DFT results

crystal	symmetry	case	theory	electronic DOS in a window of about ±0.4 eV centered on the Fermi energy [states/eV per atom]
Au7Pt	Fm-3m, no. 225	neutral v_Pt defect, supercell size: 32 atoms	GAM	0.285